{"compound": "bare W(110)", "system": "reaction HfCp2Me2 → Hf(C5H5)2Me* + Me* (HfCp2Me2 = bis(cyclopentadienyl)dimethylhafnium) at a full inhibitor layer of aniline (bound by aniline → C6H6N* + ½ H2; 2.0 per nm²), less one molecule per cell,, 1.48 nm² cell", "method": "optB88-vdW//r2SCAN+rVV10", "remark": "not checked against measurements", "adsorbed-product state energy with respect to the isolated reactants [eV]": -0.69}
{"compound": "SiI3(a) → SiI2(a) + I(a) on the Si-terminated (111) face of CoSi2", "method": "optB88-vdW//rev-vdW-DF2", "remark": "the same calculation in rev-vdW-DF2 missed its lab check", "activation barrier relative to the adsorbed reactant [eV]": 0.06}
{"compound": "gaseous RhCp(CNMe)", "system": "name: (cyclopentadienyl)(methyl isocyanide)rhodium", "method": "ωB97M-V//ωB97X-D3(BJ)", "remark": "a ground state's spin is unsure", "rhodium 4d content of the orbital vacated by vertical electron removal [%]": 41, "carbon 2p content of the orbital vacated by vertical electron removal [%]": 36, "rhodium 5s content of the orbital vacated by vertical electron removal [%]": 17, "root-mean-square orbital radius r_rms of the electron removed by vertical ionization [Å]": 1.9}
{"compound": "chlorine-on-oxygen substitutional defect in InGaZnO4 (amorphous, low density, 5.24 g/cm³)", "system": "mean over sites", "method": "DFT-r2SCAN", "remark": "a learned potential made the glass; not checked against measurements; some of its traps are shallow in r2SCAN, and may ionise in a larger cell", "E_CBM - E(+/-) [eV]": -0.65}
{"compound": "solid Ru(C6H5O)(C5H5) (C6H5O has SMILES [O-]C=C1C=CC=C1)", "system": "molecular crystal, space group P212121, 4 formula units per primitive cell, hypothetical packing copied from the Fe analogue", "method": "PBE0-D4//rev-vdW-DF2", "remark": "the same calculation in rev-vdW-DF2 missed its lab check on differences between like compounds", "magnitude of the static lattice energy (vibrations neglected) [kJ mol⁻¹]": 92.1, "ΔH_subl at T = 298 K [kJ mol⁻¹]": 85.7, "D4 dispersion contribution to the static sublimation energy [kJ mol⁻¹]": 90.0}
{"compound": "surface reaction cyclo[CH(SiH2)CHCHCHCH]* → (C5H5)* + SiH2* over the Si-terminated (110) plane of Mo3Si", "method": "RPBE//rev-vdW-DF2", "remark": "not checked against measurements", "reaction energy E_rxn, non-interacting separate adsorbates [eV]": -0.14}
{"compound": "β-CSi", "system": "substitutional Au on the C site", "method": "DD-RSH-CAM", "remark": "spin-orbit coupling matters here, and is left out; less sure for a partly filled d or f shell", "E(3+/2+) - E_VBM [eV]": 1.42, "E_CBM - E(3+/2+) [eV]": 1.02, "E(2+/+) - E_VBM [eV]": 1.79, "E_CBM - E(2+/+) [eV]": 0.65}
{"compound": "gaseous SnCl3(NiPr2)", "system": "name: trichloro(diisopropylamido)tin", "method": "ωB97M-V//ωB97X-D3(BJ)", "remark": "not checked against measurements; the ion is at best metastable", "adiabatic ionisation energy [eV]": 7.96}
{"compound": "amorphous Ta2O5", "system": "one H2 molecule, at one cell's lowest site, centred 2.5 Å from the nearest atom of the undisturbed glass, closest contact H to O 2.18 Å", "method": "r2SCAN on r2SCAN+rVV10 geometries", "remark": "not checked against measurements; a learned potential made the glass", "binding energy of the dissolved species in the host (free gas as zero, negative if bound) [eV]": 0.04}
{"compound": "gas-phase dissociative electron attachment e⁻ + RhCp(CO)(PH3) → Rh(CO)(PH3)⁻ + Cp", "method": "ωB97M-V//ωB97X-D3(BJ)", "remark": "not checked against measurements", "thermochemical threshold E_th(0 K) [eV]": 2.38}
{"compound": "free pair of neutral lutetium and bismuth atoms", "system": "lowest electronic state found, relative to the separate atoms", "method": "scalar-relativistic LDA", "remark": "not checked against measurements; lacks spin-orbit coupling, which matters here", "two-body interaction energy at 2 Å separation [eV]": 2.476, "two-body interaction energy at 2.2 Å separation [eV]": -1.188, "two-body interaction energy at 2.4 Å separation [eV]": -2.718, "two-body interaction energy at 2.6 Å separation [eV]": -3.119}
{"compound": "amorphous Si3N4 with surface densities of 4.3 NH2 and 4.3 NH per nm²", "system": "RuO4 adsorbed on a full inhibitor layer of benzenethiol (bound by PhSH + NH2* → C6H5S* + NH3; 3.4 per nm²), 1.16 nm² cell", "method": "optB88-vdW//r2SCAN+rVV10", "remark": "not checked against measurements; one patch of a glass that a learned potential made; the slab has a lower form", "E_ads of the molecule (negative = bound) [eV]": -0.43}